Calculated properties

At the LDA (CP2K, on a learned potential's structure, grid ry: 600, mesh ang: 28, transmission mesh ang: 130) level, a (10-12) grain boundary in Ru with C in hole 1 shows a GB resistance-area product (RA) of 0.668 fΩ m².

According to r2SCAN (our DFT code, on a learned potential's structure), a Σ9(221) GB in rhodium with B (site 1), N (site 2) and S (site 3) interstitials has a GB resistance-area product (RA) of 0.815 fΩ m².

According to r2SCAN (CP2K, on a learned potential's structure, mesh ang: 28, transmission mesh ang: 130), the (110) twist grain boundary (Σ = 3) of Cu with a solute O atom in place of the tight-site Cu atom has a GB resistance-area product (RA) of 0.604 fΩ m².

At the r2SCAN (CP2K, on a learned potential's structure, f shell: True, mesh ang: 40, transmission mesh ang: 220) level, a (11-22) grain boundary in Ru shows a GB resistance-area product (RA) of 0.393 fΩ m².